{"compound": "orthorhombic Au₂AgIn₂", "space_group": "Pmmn, #59", "system": "neutral native In interstitial, calculated in a cell of 30 atoms", "method": "vdW-DF-cx", "density of states within about 0.4 eV of the Fermi energy [states/eV per atom]": 0.319}
{"compound": "orthorhombic tantalum pentoxide", "space_group": "Cmmm, #65", "system": "Au dopant on a Ta site, substituted fraction x = 1/8", "method": "DD-r2SCANH", "calculated largest energy gap near the Fermi level [eV]": 2.648, "calculated energy gap between occupied and unoccupied states [eV]": 2.648, "measured": "undoped Ta2O5 (phase not stated): band gap = 4.2 eV (300 K)"}